PBEsol ΔSCF on r²SCAN+rVV10 geometries run on H_fcc/Ru(0001) at θ_H = 1, C atom (bonded to 2 H, N and C; one of 2 alike) of intact adsorbed SiH3(NEt2), 0.99 nm⁻² coverage (remark: not checked against measurements) finished: core-level C 1s binding-energy shift (relative to C bonded to 2 H, N and C in gaseous SiH3(NEt2), after adding the adsorbate-free surface's work function) = -0.82 eV
HSE06 ΔSCF on r²SCAN+rVV10 geometries run on Ge(100)-(2×1), with one OH and one H on each dimer, and every OH on the same side of the row, C atom (in C9H17N2Zr; bonded to H, 2 C and Zr; one of 5 alike) of the adsorbed product of the step O-H* + ZrCp(NMe2)3 → O-Zr(C5H5)(NMe2)2* + HNMe2, coverage 0.78 per nm² (remark: not checked against measurements; the product may have lower forms) finished: C 1s binding energy shift with respect to C bonded to H, 2 C and Zr in the free CpZr(NMe2)3 molecule = -0.46 eV
HSE06 ΔSCF on r²SCAN+rVV10 geometries run on hydroxylated monoclinic HfO2(001) surface (7.6 bridging OH/nm²), C atom (in C12H29N3Ta; bonded to 3 H and C; one of 7 alike) of the adsorbed product of the step O-H* + Ta(NtBu)(NEt2)3 → O-Ta(NtBu)(NEt2)2* + HNEt2, 0.95 nm⁻² coverage (remark: not checked against measurements; the product may have lower forms) finished: core-level C 1s binding-energy shift (relative to C bonded to 3 H and C in gaseous Ta(NtBu)(NEt2)3, C-C 1.53 Å) = -0.14 eV
r²SCAN ΔSCF on r²SCAN+rVV10 geometries run on hydroxylated monoclinic ZrO2(-111) surface (4.5 bridging OH/nm²), C atom (bonded to 2 H and 2 C; one of 2 alike) of intact adsorbed Ru(EtCp)2, 0.75 nm⁻² coverage (remark: not checked against measurements) finished: core-level C 1s binding-energy shift (relative to C bonded to 2 H and 2 C in gaseous Ru(EtCp)2) = -0.50 eV, initial-state part of the C 1s shift (relative to C bonded to 2 H and 2 C in gaseous Ru(EtCp)2) = 0.37 eV, final-state (screening) part of the C 1s shift (relative to C bonded to 2 H and 2 C in gaseous Ru(EtCp)2) = -0.87 eV